{"compound": "gaseous Rh(allyl)3", "system": "name: tris(allyl)rhodium", "method": "B2GP-PLYP-D3(BJ)//ωB97X-D3(BJ)", "remark": "not checked against measurements", "adiabatic ionization energy [eV]": 6.99, "adiabatic electron affinity (the anion is rearranged) [eV]": -0.25, "anion vertical detachment energy (the anion is rearranged) [eV]": 1.09}
{"compound": "SiH2Cl2 adsorbed on the Si-terminated C54-TiSi2(111) surface precovered with 8.8 Si atoms/nm²", "system": "simulation cell of 1.36 nm² in the surface plane", "method": "optB88-vdW//rev-vdW-DF2", "remark": "the same calculation in rev-vdW-DF2 missed its lab check on clean surfaces; an adsorbed state may be short-lived; it binds differently on the clean surface", "change in adsorption energy from the clean surface (positive if weaker) [eV]": -0.04}
{"compound": "ordered InAs0.25P0.75", "space_group": "P-43m", "system": "B replacing P, ordered alloy, under the most favorable growth conditions for the defect, Δμ_B = -0.28 eV and Δμ_P = -0.7 eV relative to the elemental phases", "method": "r²SCAN+rVV10 with HSE06 band edges", "remark": "not checked against measurements", "formation energy with Fermi level at valence band top (charge +2) [eV]": 4.05, "formation energy with Fermi level at valence band top (charge -1) [eV]": 3.58, "formation energy with Fermi level at valence band top (charge -2) [eV]": 4.17, "formation energy with Fermi level in mid gap [eV]": 3.01}
{"compound": "β-phase ZrF4(100)", "system": "reaction Zr(CH3)2* + F* + CH4(g) → Zr(CH3)3* + HF(g) at a top Zr atom (originally bonded to 6 F), lateral cell area of 1.54 nm²", "method": "HSE06-D3(BJ)//r²SCAN+rVV10", "remark": "not checked against measurements", "reaction energy of the ligand's uptake [eV]": 2.96}
{"compound": "the aqueous cleavage of the B-O bond of BF2-OSi(OH)3 (a cluster model of borosilicate glass) by HF2⁻", "system": "3 further explicit waters, etchant at 1 mol/L, associative path", "method": "PBE0-D3(BJ)/SMD//B3LYP-D4", "remark": "this method missed its lab check; the change with temperature is unreliable; rough, as its top isn't a saddle; a lower path may exist", "log10 of the Eyring rate per bond in s⁻¹ (80 °C, 1 mol/L of etchant)": -3.3}
{"compound": "beta-trisilicon tetranitride", "system": "Zn replacing Si, M_tot = 1 μ_B at q = -1, M_tot = 0 μ_B at q = -2", "method": "DD-r²SCAN + one-dimensional multiphonon theory with HSE06 coupling", "remark": "from an extrapolated curve; near or past the s-wave limit, so it only shows fast capture; such values missed their lab check badly, and real capture can be far faster", "direct multiphonon capture cross-section at 300 K (hole capture at charge -2) [cm²]": 3.5e-16}
{"compound": "Si dangling bond (backed by three Si) near the interface of HfO2/SiO2 on Si(001) (model 2)", "system": "0.6 Å deep in Si, interface 4, bottom Si(001)/SiO2 interface", "method": "hybrid DFT (HSE06)", "remark": "one site in one model; this method failed its lab check", "vertical level above valence band of Si (charge 0 to -1) [eV]": 1.08, "relaxation energy after the vertical transition (charge 0 to -1) [eV]": 0.26, "vertical level above valence band of Si (charge -1 to 0) [eV]": 0.44, "relaxation energy after the vertical transition (charge -1 to 0) [eV]": 0.39, "mass-weighted displacement ΔQ between the charge states (0/-1) [amu^½ Å]": 2.8}
{"compound": "amorphous Ga-Zn-O with Ga:Zn = 1:2", "system": "Zn atom (neighbours O at 1.93, 1.96 and 2.11 Å; H at 1.71 Å; nearest metal Zn at 2.84 Å; 1.71 Å from the defect) at an O vacancy holding one H (charge +1; as H on metal; the missing O was bonded to 4 Zn; nearest metals Zn at 1.8 Å, Zn at 2.0 Å, Zn at 2.5 Å, Zn at 3.0 Å and Ga at 3.0 Å)", "method": "HSE06 ΔSCF on r²SCAN geometries", "remark": "not checked against measurements; a learned potential made the glass; without the cell's charged background, about 0.2 eV higher per unit of positive charge", "core-level Zn 2p binding-energy shift (relative to its element's mean in the defect-free film) [eV]": 0.15}
{"compound": "ClF3 on an amorphous SiO2 surface with an Si-CH3 density of 4.1 nm⁻²", "system": "adsorbed without dissociation, 0.69/nm²", "method": "HSE06-D3//r²SCAN+rVV10", "remark": "not checked against measurements; one small patch, and a learned potential made the glass; at best metastable, as a reacted form is lower in r2SCAN+rVV10", "adsorption energy (negative if bound) [eV]": -0.43}
{"compound": "wurtzite ZnO", "space_group": "P63mc", "system": "Mn on Zn's site, charge +1, spin 2, about Cs symmetry, nucleus: O with 1 Mn at 1.90 Å and 3 Zn at 2.02 to 2.07 Å, 1.9 Å from the atom with the most spin", "method": "DD-PBE0 on HSE06 geometries", "isotropic ¹⁷O hyperfine coupling a [MHz]": -5.94, "axial ¹⁷O hyperfine coupling b (A∥ = a + 2b) [MHz]": 2.63, "quadrupole coupling eQVzz/h of ¹⁷O [MHz]": -2.03, "net spin on the atom (in its Voronoi cell) [electrons]": 0.045}
{"compound": "clean RuAl(110)", "system": "F atom (bonded to 2 Al and Ru of the surface) of reacted WF6 (split into F4W (on Al and Ru) and 2 × F (on Al and Ru)), adsorbate coverage of 1.00 per nm²", "method": "r²SCAN on r²SCAN+rVV10 geometries", "remark": "other products may be lower", "Bader charge of F (ground state) [e]": -0.89, "Bader charge of F (with the core hole, counting its charge) [e]": -0.14, "adsorbate's gain of Bader electrons with the core hole (which overstates the charge transfer)": 0.32}
{"compound": "diamond (carbon)", "system": "lattice vacancy neighboring an Al substitutional, charge -3, atom: Al with 6 C at 2.00 Å, part of the defect", "method": "PBEsol ΔSCF on r²SCAN geometries", "remark": "such values missed their lab check, which had only other elements", "core-level Al 2p binding-energy shift (relative to Al on C's site at charge -1) [eV]": -1.47}
{"compound": "saddle point for H migration into the Ru(10-10) surface", "system": "between the most favorable site in the first 2.15 Å below the surface and the most favorable one 2.15–4.3 Å down, 1.4 H atoms/nm²", "method": "rev-vdW-DF2", "height of H above the clean surface's top atoms [Å]": -2.40, "distance from H to the nearest Ru [Å]": 1.67, "Bader charge of H [e]": -0.19}
{"compound": "N_O in amorphous In-Ga-Zn-O (In:Ga:Zn = 2:1:1)", "system": "in place of an O atom that had two Ga neighbors at 1.83 and 1.88 Å and one In neighbor at 2.12 Å", "method": "DFT (r2SCAN)", "remark": "a learned potential made the glass; not checked against measurements, and a related check on crystals missed; one site in one model", "transition level above valence band (+1/-1) [eV]": 0.75}
{"compound": "(100)-oriented 180° domain boundary in polar orthorhombic HfO2, space group Pca2_1", "system": "with the tetragonal pattern reversed and the polar layers in register, strained across the polar axis by 0% along a and +3% along b", "method": "r²SCAN+rVV10", "remark": "not checked against measurements", "calculated band gap (of a single domain, on the supercell's k-mesh) [eV]": 4.91, "calculated band gap (with the walls, on the supercell's k-mesh) [eV]": 4.89, "valence band edge relative to a single domain's [eV]": -0.03, "conduction band edge relative to a single domain's [eV]": -0.05}
{"compound": "Ge(110) surface with all other sites capped by H", "system": "band of the Ge-H stretch of GeH bonded to three Ge (2 modes per cell) at the reacting site after the step SiH3CH3(g) → SiH2CH3* + H* (at two bonded surface atoms (bare Ge and bare Ge)), lateral cell size 1.4 nm²", "method": "DFT-PBEsol", "remark": "not checked against measurements; the product may have lower forms", "infrared intensity (per cell, field normal to the surface) [km/mol]": 23}
{"compound": "reaction Al(iPr-amd)* → Al* + iPr-amd* on Co(0001)", "system": "iPr-amd: N,N'-diisopropylacetamidinate", "method": "harmonic transition-state theory on rev-vdW-DF2", "remark": "this method missed its lab check on barriers; DFT didn't follow the whole path", "log10 of the forward rate constant in s⁻¹ (200 °C)": -4.1, "log10 of the forward rate constant in s⁻¹ (300 °C)": -1.5, "log10 of the forward rate constant in s⁻¹ (400 °C)": 0.4, "log10 of the backward rate constant in s⁻¹ (300 °C, per site at unit coverages)": 9.1}
{"compound": "SrTiO3 with the perovskite structure", "system": "(110) film at -3% biaxial strain, space group Imm2, pseudocubic axes a ≤ b", "method": "r²SCAN+rVV10", "remark": "not checked against measurements", "lattice constant a [Å]": 3.880, "lattice constant b [Å]": 3.880, "lattice constant c [Å]": 3.780, "volume per formula unit [Å³]": 56.84, "mean bond angle at the anions that join octahedra [degrees]": 168.8, "largest deviation of a cell angle from 90° [degrees]": 2.9}
{"compound": "clean platinum (111) surface", "system": "reaction Ru(chd)(CO)3 → Ru(chd)(CO)2* + CO* (Ru(chd)(CO)3 = tricarbonyl(1,3-cyclohexadiene)ruthenium), lateral cell area: 1.07 nm²", "method": "rev-vdW-DF2//r²SCAN+rVV10", "remark": "not checked against measurements; its electronic state is in doubt", "reaction energy (from the separated reactants to the adsorbed products, with the surface annealed) [eV]": -3.60}
{"compound": "palladium", "space_group": "Fm-3m", "system": "(111)[1-10] shear loading, all other σij = 0", "method": "DFT (r2SCAN)", "remark": "a lower, probably false magnetic state was set aside", "distance between the Pd-Pd neighbours that the load stretches most (at 0% shear strain) [Å]": 2.765, "distance between the Pd-Pd neighbours that the load stretches most (at 1.4% shear strain) [Å]": 2.779, "distance between the Pd-Pd neighbours that the load stretches most (at 3.5% shear strain) [Å]": 2.805, "distance between the Pd-Pd neighbours that the load stretches most (at 7% shear strain) [Å]": 2.852, "distance between the Pd-Pd neighbours that the load stretches most (at 7.9% shear strain) [Å]": 2.864, "distance between the Pd-Pd neighbours that the load stretches most (at 8.8% shear strain) [Å]": 2.876}
{"compound": "TiN", "space_group": "Fm-3m", "system": "under a constant hydrostatic pressure of 8 GPa, in shear on (110) along [1-10], other stresses relaxed, stress and strain counted from the hydrostatic state", "method": "DFT-PBEsol", "remark": "not checked against measurements; in r2SCAN an instability sets in before the peak", "ideal shear strength (first peak of the true stress) [GPa]": 37.7, "engineering shear strain at the peak stress [%]": 21}
{"compound": "the gas-phase ion-pair formation e⁻ + AsFCl2 → AsCl2⁺ + F⁻ + e⁻", "method": "PBE0-D3(BJ)//ωB97X-D3(BJ)", "remark": "not checked against measurements", "thermochemical threshold energy at 0 K [eV]": 9.83}
{"compound": "pseudomorphic W on Pd(110)", "method": "RPBE", "remark": "the same calculation in r2SCAN+rVV10 missed its lab check on wetting; the slab's magnetism may be an artefact", "energy per atom to bury the first monolayer under the substrate's top layer [eV]": -1.23}
{"compound": "gallium mononitride", "system": "migration of the Mn interstitial, path: the lowest for long-range travel within one plane, charge +2", "method": "DFT-PBEsol", "remark": "a rival form or path lies close; the supercell may bias an open shell's anisotropy; not checked against measurements", "slope of the migration barrier with tensile biaxial strain in the (001) plane [meV/%]": 64, "slope of the migration barrier with tensile strain under uniaxial stress along [100] (minimum over orientations) [meV/%]": 17, "slope of the migration barrier with tensile strain under uniaxial stress along [100] (maximum over orientations) [meV/%]": 30}